Calculated properties

When tellurium at the oxygen position in baddeleyite-type hafnium oxide (O site type: 4 × Hf at mean 2.20 Å, spin polarization 0 μB at q = +6 and 1 μB at q = +5) is calculated with HISS (remark: it has rearranged away from the named sites; one charge is never the lowest (negative U); an unsure charge correction; such values missed their lab check), the energy released on relaxing charge state +6 from the equilibrium geometry of charge state +5 to its own is 1.98 eV and the energy released on relaxing charge state +5 from the equilibrium geometry of charge state +6 to its own is 2.49 eV.
We ran HSE06 on germanium at the nitrogen position in wurtzite gallium nitride (total magnetic moment 2 μB for q = +1 and 1 μB for q = 0) (remark: such values missed their lab check) and found that its energy released on relaxing charge state +1 from the equilibrium geometry of charge state 0 to its own is 0.52 eV, its Huang–Rhys factor in charge state +1, starting from the geometry of charge state 0 is 13, its accepting-mode phonon energy ħΩ for charge state +1, along the +1/0 configuration coordinate is 34 meV, its energy released on relaxing charge state 0 from the equilibrium geometry of charge state +1 to its own is 0.56 eV, its Huang–Rhys factor in charge state 0, starting from the geometry of charge state +1 is 13 and its accepting-mode phonon energy ħΩ for charge state 0, along the +1/0 configuration coordinate is 37 meV.
When the silicon vacancy in α-quartz silica (total magnetization (μB): 1 for q = -3, 0 for q = -4, metastable minimum for q = -4) is calculated with r2SCAN (remark: an unsure charge correction; such values missed their lab check), the energy released on relaxing charge state -3 from the equilibrium geometry of charge state -4 to its own is 0.90 eV and the energy released on relaxing charge state -4 from the equilibrium geometry of charge state -3 to its own is 1.59 eV.
When nitrogen at the oxygen position in wurtzite zinc oxide (P6₃mc) (total magnetic moment 2 μB for q = +1 and 1 μB for q = 0) is calculated with r2SCAN (remark: one charge is never the lowest (negative U); one charge would lose its carrier to a band; from an extrapolated curve; such values missed their lab check), the energy released on relaxing charge state +1 from the equilibrium geometry of charge state 0 to its own is 0.26 eV and the Huang–Rhys factor in charge state +1, starting from the geometry of charge state 0 is 6.2.
We ran HSE06 on gallium at the aluminum position in sapphire (alumina) (total magnetic moment 1 μB for q = -1 and 0 μB for q = -2) (remark: one charge is never the lowest (negative U); such values missed their lab check) and found that its energy released on relaxing charge state -1 from the equilibrium geometry of charge state -2 to its own is 1.71 eV, its Huang–Rhys factor in charge state -1, starting from the geometry of charge state -2 is 38, its accepting-mode phonon energy ħΩ for charge state -1, along the -1/-2 configuration coordinate is 38 meV, its energy released on relaxing charge state -2 from the equilibrium geometry of charge state -1 to its own is 1.55 eV, its Huang–Rhys factor in charge state -2, starting from the geometry of charge state -1 is 34 and its accepting-mode phonon energy ħΩ for charge state -2, along the -1/-2 configuration coordinate is 38 meV.
We ran r2SCAN on silicon at the nitrogen position in 2H-aluminum nitride (total magnetic moment 1 μB for q = +4 and 2 μB for q = +3) (remark: it has rearranged away from the named sites; one charge is never the lowest (negative U); a lower electronic state was found; an unsure charge correction; such values missed their lab check) and found that its energy released on relaxing charge state +4 from the equilibrium geometry of charge state +3 to its own is 1.07 eV and its energy released on relaxing charge state +3 from the equilibrium geometry of charge state +4 to its own is 1.99 eV.
When selenium at the oxygen position in IGZO (P2/m) (with an ordered cation distribution, O site with local environment 1 Ga + 3 In, mean neighbour distance 2.15 Å, net spin moment 0 μB when the charge is +6 and 1 μB when it is +5, in a metastable geometry when it is +6) is calculated with DD-r2SCAN (remark: it has rearranged away from the named sites; the same atoms are lower as another defect; a lower electronic state was found; one charge is never the lowest (negative U); an unsure charge correction; from an extrapolated curve; such values missed their lab check), the energy released on relaxing charge state +5 from the equilibrium geometry of charge state +6 to its own is 2.50 eV.
When the hydrogen–iron complex (Hᵢ–Feᵢ) in diamond cubic silicon (total magnetization (μB): 3 for q = +2, 2 for q = +1, metastable minimum for q = +2) is calculated with r2SCAN (remark: one charge would lose its carrier to a band; from an extrapolated curve; such values missed their lab check), the energy released on relaxing charge state +2 from the equilibrium geometry of charge state +1 to its own is 0.06 eV and the Huang–Rhys factor in charge state +2, starting from the geometry of charge state +1 is 3.3.
We ran HISS on S on N's site in beta-Si3N4 (P63/m) (on the N site with 3 Si neighbours at a mean 1.73 Å, net spin 0 μB at charge +1 and 1 μB at charge 0) (remark: one charge is never the lowest (negative U); from an extrapolated curve; such values missed their lab check) and found that its energy released on relaxing charge state 0 from the equilibrium geometry of charge state +1 to its own is 2.11 eV.
We ran DD-r2SCAN on technetium at the gallium position in beta-gallium oxide (Ga site, CN = 4 (O), d_avg = 1.84 Å, M = 1 μB (q = +3), 2 μB (q = +2), metastable at q = +2) (remark: such values missed their lab check) and found that its energy released on relaxing charge state +3 from the equilibrium geometry of charge state +2 to its own is 1.13 eV, its Huang–Rhys factor in charge state +3, starting from the geometry of charge state +2 is 25, its accepting-mode phonon energy ħΩ for charge state +3, along the +3/+2 configuration coordinate is 40 meV, its energy released on relaxing charge state +2 from the equilibrium geometry of charge state +3 to its own is 1.20 eV, its Huang–Rhys factor in charge state +2, starting from the geometry of charge state +3 is 26 and its accepting-mode phonon energy ħΩ for charge state +2, along the +3/+2 configuration coordinate is 41 meV.
When interstitial N in 4H-SiC (P63mc) (net spin 1 μB at charge 0 and 0 μB at charge -1, in a metastable form at charge 0) is calculated with DD-r2SCAN (remark: such values missed their lab check), the energy released on relaxing charge state 0 from the equilibrium geometry of charge state -1 to its own is 1.20 eV, the Huang–Rhys factor in charge state 0, starting from the geometry of charge state -1 is 26, the accepting-mode phonon energy ħΩ for charge state 0, along the 0/-1 configuration coordinate is 44 meV, the energy released on relaxing charge state -1 from the equilibrium geometry of charge state 0 to its own is 1.43 eV, the Huang–Rhys factor in charge state -1, starting from the geometry of charge state 0 is 23 and the accepting-mode phonon energy ħΩ for charge state -1, along the 0/-1 configuration coordinate is 59 meV.
We ran HISS on Rh on Si's site in zinc-blende SiGe (F-43m) (an ordered alloy, net spin 1 μB at charge 0 and 0 μB at charge -1) (remark: the same atoms are lower as another defect; such values missed their lab check) and found that its energy released on relaxing charge state 0 from the equilibrium geometry of charge state -1 to its own is 0.21 eV, its Huang–Rhys factor in charge state 0, starting from the geometry of charge state -1 is 16, its accepting-mode phonon energy ħΩ for charge state 0, along the 0/-1 configuration coordinate is 13 meV, its energy released on relaxing charge state -1 from the equilibrium geometry of charge state 0 to its own is 0.20 eV, its Huang–Rhys factor in charge state -1, starting from the geometry of charge state 0 is 15 and its accepting-mode phonon energy ħΩ for charge state -1, along the 0/-1 configuration coordinate is 14 meV.
We ran HSE06 on mercury at the zirconium position in monoclinic zirconia (P2₁/c) (total magnetic moment 1 μB for q = -3 and 0 μB for q = -4) (remark: one charge is never the lowest (negative U); it has rearranged away from the named sites; such values missed their lab check) and found that its energy released on relaxing charge state -3 from the equilibrium geometry of charge state -4 to its own is 1.34 eV, its Huang–Rhys factor in charge state -3, starting from the geometry of charge state -4 is 89, its accepting-mode phonon energy ħΩ for charge state -3, along the -3/-4 configuration coordinate is 12 meV, its energy released on relaxing charge state -4 from the equilibrium geometry of charge state -3 to its own is 1.55 eV, its Huang–Rhys factor in charge state -4, starting from the geometry of charge state -3 is 75 and its accepting-mode phonon energy ħΩ for charge state -4, along the -3/-4 configuration coordinate is 18 meV.
We ran DD-r2SCAN on magnesium at the hafnium position in ordered Hf₀.₅Zr₀.₅O₂ (Pc) (total magnetic moment 1 μB for q = -1 and 0 μB for q = -2) (remark: one charge is never the lowest (negative U); from an extrapolated curve; such values missed their lab check) and found that its energy released on relaxing charge state -1 from the equilibrium geometry of charge state -2 to its own is 1.36 eV and its Huang–Rhys factor in charge state -1, starting from the geometry of charge state -2 is 36.